Q: What does r2SCAN give for a Ga atom (bonded to 4 O at 1.83 to 1.90 Å) in In-Ga-O in the amorphous phase (In:Ga at. ratio 3:1) (quenched structure 1, no defects) (remark: such values missed their lab check; a learned potential made the glass)?
A: The ⁷¹Ga quadrupolar coupling constant C_Q is 35.2 MHz and the η (EFG) is 0.18.

Q: What does r2SCAN give for a Ga atom (with a share of the trapped electrons; neighbours O at 1.84, 1.96 and 2.03 Å; nearest metal Zn at 2.53 Å; 1.61 Å from the defect) at an O vacancy (charge 0; the missing O was bonded to 1 In, 1 Ga and 1 Zn; nearest metals Zn at 1.5 Å, Ga at 1.6 Å, In at 2.5 Å, Ga at 3.1 Å and Ga at 3.1 Å) in amorphous In-Ga-Zn-O (In:Ga:Zn = 1:3:2) (remark: such values missed their lab check; a learned potential made the glass)?
A: The ⁷¹Ga quadrupolar coupling constant C_Q is -25.1 MHz and the η (EFG) is 0.85.

Task: estimate the r2SCAN result for a Ga atom (neighbours O at 1.82, 1.82, 1.86 and 1.87 Å; nearest metal Zn at 3.05 Å; 2.47 Å from the defect) at interstitial H (charge +1; as a hydroxyl; nearest metals Ga at 2.5 Å, Zn at 2.5 Å, Zn at 2.5 Å, Zn at 2.6 Å and Ga at 3.0 Å) in non-crystalline InGaZnO₄ (remark: such values missed their lab check; a learned potential made the glass).
Answer: ⁷¹Ga quadrupolar coupling constant C_Q -17.6 MHz and η (EFG) 0.07

Q: What does LAK on r2SCAN geometries give for a Ga atom (neighbours O at 1.86, 1.86, 1.87 and 1.98 Å; H at 1.81 Å; nearest metal In at 2.97 Å; 1.81 Å from the defect) at interstitial H (charge -1; as H on metal; nearest metals Ga at 1.8 Å, In at 1.9 Å, In at 2.7 Å, Ga at 2.9 Å and Ga at 3.4 Å) in In-Ga-O in the amorphous phase (In:Ga at. ratio 1:2) (remark: such values missed their lab check; a learned potential made the glass; usually not the lowest form at this charge)?
A: The ⁷¹Ga quadrupolar coupling constant C_Q is -10.1 MHz and the η (EFG) is 0.80.

Task: estimate the LAK on r2SCAN geometries result for a Ga atom (with a share of the trapped electrons; neighbours O at 1.84, 1.88 and 2.00 Å; nearest metal Zn at 2.49 Å; 2.49 Å from the defect) at interstitial H (charge -1; as a hydroxyl; nearest metals Ga at 2.5 Å, Ga at 2.5 Å, Zn at 2.6 Å, Zn at 2.7 Å and Ga at 3.1 Å) in Ga-Zn-O in the amorphous phase (Ga:Zn at. ratio 2:1) (remark: such values missed their lab check; a learned potential made the glass; metals trap two of the electrons, and in HSE06 such forms are almost never as stable as charge +1; includes a lasting rearrangement of the glass).
Answer: ⁷¹Ga quadrupolar coupling constant C_Q 23.8 MHz and η (EFG) 0.39

Q: What does LAK on r2SCAN geometries give for a Ga atom (bonded to 4 O; 3.60 Å from the defect) at an O vacancy (charge 0; the missing O was bonded to 3 Ga; nearest metals Ga at 1.5 Å, Ga at 1.6 Å, Ga at 2.5 Å, Ga at 3.3 Å and Ga at 3.3 Å) in non-crystalline Ga₂O₃ (remark: such values missed their lab check; a learned potential made the glass)?
A: The ⁷¹Ga quadrupolar coupling constant C_Q is -21.7 MHz.

Q: What does r2SCAN give for a Ga atom (bonded to 4 O; 3.37 Å from the defect) at an O vacancy (charge +2; the missing O was bonded to 2 In and 1 Ga; nearest metals In at 2.2 Å, Ga at 2.3 Å, In at 2.6 Å, In at 3.0 Å and Ga at 3.4 Å) in amorphous In-Ga-Zn-O (In:Ga:Zn = 3:2:1) (remark: such values missed their lab check; a learned potential made the glass)?
A: The ⁷¹Ga quadrupolar coupling constant C_Q is 16.0 MHz and the η (EFG) is 0.53.

Task: estimate the LAK on r2SCAN geometries result for a Ga atom (bonded to 4 O at 1.80 to 1.93 Å) in amorphous In-Ga oxide (In:Ga = 1:1) (defect-free, quenched sample 2) (remark: such values missed their lab check; a learned potential made the glass; the sign means little, as η is near 1).
Answer: ⁷¹Ga quadrupolar coupling constant C_Q -22.1 MHz

Q: What does r2SCAN give for a Ga atom (neighbours O at 1.83, 1.88 and 1.89 Å; H at 1.71 Å; nearest metal Zn at 2.63 Å; 1.71 Å from the defect) at an O vacancy holding two H (charge +2; as one H on metal and a hydroxyl; the missing O was bonded to 1 In, 1 Ga and 1 Zn; nearest metals Ga at 1.8 Å, Zn at 2.1 Å, In at 2.1 Å, Ga at 3.0 Å and Zn at 3.6 Å) in amorphous In-Ga-Zn-O (In:Ga:Zn = 2:1:1) (remark: such values missed their lab check; a learned potential made the glass; includes a lasting rearrangement of the glass)?
A: The ⁷¹Ga quadrupolar coupling constant C_Q is 18.9 MHz and the η (EFG) is 0.65.

Task: estimate the HSE06 on r2SCAN geometries result for a Ga atom (bonded to 4 O; 2.59 Å from the defect) at interstitial H (charge -1; as a hydroxyl; nearest metals Zn at 2.5 Å, In at 2.6 Å, Ga at 2.6 Å, Zn at 2.6 Å and Zn at 2.7 Å) in amorphous In-Ga-Zn-O (In:Ga:Zn = 2:1:2) (remark: such values missed their lab check; a learned potential made the glass; it may ionize in a larger cell; metals trap two of the electrons, and in HSE06 such forms are almost never as stable as charge +1; the sign means little, as η is near 1).
Answer: ⁷¹Ga quadrupolar coupling constant C_Q -15.1 MHz

Q: What does LAK on r2SCAN geometries give for a Ga atom (bonded to 4 O; 3.16 Å from the defect) at an O vacancy (charge +2; the missing O was bonded to 2 Ga and 1 Zn; nearest metals Ga at 1.9 Å, Ga at 2.0 Å, Zn at 2.2 Å, Zn at 3.1 Å and Ga at 3.2 Å) in amorphous Ga-Zn oxide (Ga:Zn = 1:1) (remark: such values missed their lab check; a learned potential made the glass)?
A: The ⁷¹Ga quadrupolar coupling constant C_Q is -14.1 MHz.

Q: What does HSE06 on r2SCAN geometries give for a Ga atom (bonded to 4 O at 1.81 to 1.91 Å) in amorphous In-Ga-Zn oxide (In:Ga:Zn = 5:1:3) (defect-free, quenched sample 2) (remark: such values missed their lab check; a learned potential made the glass)?
A: The ⁷¹Ga quadrupolar coupling constant C_Q is 20.5 MHz.

Task: estimate the r2SCAN with semicore states result for a Ga atom (bonded to 4 O at 1.83 to 1.86 Å) in amorphous In-Ga-Zn-O (In:Ga:Zn = 3:1:2) (quenched structure 1, no defects) (remark: such values missed their lab check; a learned potential made the glass).
Answer: ⁷¹Ga quadrupolar coupling constant C_Q -12.3 MHz

Q: What does LAK on r2SCAN geometries give for a Ga atom (bonded to 4 O; 3.16 Å from the defect) at an O vacancy holding one H (charge -1; as H on metal; the missing O was bonded to 1 In, 1 Ga and 1 Zn; nearest metals In at 2.0 Å, Zn at 2.1 Å, Ga at 2.6 Å, Ga at 3.2 Å and Zn at 3.5 Å) in amorphous In-Ga-Zn-O (In:Ga:Zn = 1:2:1) (remark: such values missed their lab check; a learned potential made the glass; metals trap two of the electrons, and in HSE06 such forms are almost never as stable as charge +1; includes a lasting rearrangement of the glass; the sign means little, as η is near 1)?
A: The ⁷¹Ga quadrupolar coupling constant C_Q is -22.1 MHz.

Q: What does r2SCAN give for a Ga atom (with a share of the trapped electrons; neighbours O at 1.94, 1.95, 1.97 and 2.19 Å; nearest metal In at 2.81 Å; 1.69 Å from the defect) at an O vacancy holding one H (charge -1; as H on metal; the missing O was bonded to 3 In and 1 Zn; nearest metals Ga at 1.7 Å, In at 1.7 Å, In at 2.5 Å, In at 2.9 Å and Zn at 3.2 Å) in amorphous In-Ga-Zn-O (In:Ga:Zn = 4:1:1) (remark: such values missed their lab check; a learned potential made the glass; metals trap two of the electrons, and in HSE06 such forms are almost never as stable as charge +1; the sign means little, as η is near 1)?
A: The ⁷¹Ga quadrupolar coupling constant C_Q is 8.9 MHz and the η (EFG) is 0.81.

Q: What does r2SCAN give for a Ga atom (bonded to 4 O; to 5 O without the defect; 3.41 Å from the defect) at an O vacancy holding one H (charge +1; as H on metal; the missing O was bonded to 1 In and 2 Ga; nearest metals Ga at 1.7 Å, Ga at 1.9 Å, In at 2.2 Å, Ga at 3.4 Å and In at 3.4 Å) in amorphous In-Ga-Zn oxide (In:Ga:Zn = 1:4:1) (remark: such values missed their lab check; a learned potential made the glass)?
A: The ⁷¹Ga quadrupolar coupling constant C_Q is 15.4 MHz and the η (EFG) is 0.22.

Q: What does r2SCAN give for a Ga atom (bonded to 4 O at 1.82 to 1.87 Å) in amorphous In-Ga-Zn oxide (In:Ga:Zn = 2:2:1) (defect-free, quenched sample 3) (remark: such values missed their lab check; a learned potential made the glass)?
A: The ⁷¹Ga quadrupolar coupling constant C_Q is -12.4 MHz and the η (EFG) is 0.30.

Q: What does LAK on r2SCAN geometries give for a Ga atom (bonded to 4 O; 3.69 Å from the defect) at interstitial H (charge -1; as H on metal; nearest metals Zn at 1.6 Å, Zn at 1.7 Å, Zn at 2.2 Å, Zn at 2.8 Å and Zn at 3.2 Å) in Ga-Zn-O in the amorphous phase (Ga:Zn at. ratio 1:5) (remark: such values missed their lab check; a learned potential made the glass; usually not the lowest form at this charge; includes a lasting rearrangement of the glass)?
A: The ⁷¹Ga quadrupolar coupling constant C_Q is 17.7 MHz.

Task: estimate the HSE06 on r2SCAN geometries result for a Ga atom (bonded to 4 O at 1.75 to 1.94 Å) in amorphous In-Ga-Zn oxide (In:Ga:Zn = 1:1:2) (defect-free, quenched sample 6) (remark: such values missed their lab check; a learned potential made the glass).
Answer: ⁷¹Ga quadrupolar coupling constant C_Q -35.2 MHz

Q: What does r2SCAN give for a Ga atom (bonded to 4 O at 1.81 to 1.87 Å) (the higher in coupling of 2 such) in amorphous In-Ga-Zn oxide (In:Ga:Zn = 4:2:3) (defect-free, quenched sample 1) (remark: such values missed their lab check; a learned potential made the glass)?
A: The ⁷¹Ga quadrupolar coupling constant C_Q is 12.9 MHz and the η (EFG) is 0.36.

Q: What does LAK on r2SCAN geometries give for a Ga atom (bonded to 4 O; 3.23 Å from the defect) at interstitial H (charge +1; as a hydroxyl; nearest metals Zn at 2.5 Å, Zn at 2.5 Å, Zn at 2.6 Å, Zn at 2.7 Å and Ga at 3.2 Å) in amorphous In-Ga-Zn-O (In:Ga:Zn = 1:1:4) (remark: such values missed their lab check; a learned potential made the glass)?
A: The ⁷¹Ga quadrupolar coupling constant C_Q is 5.7 MHz.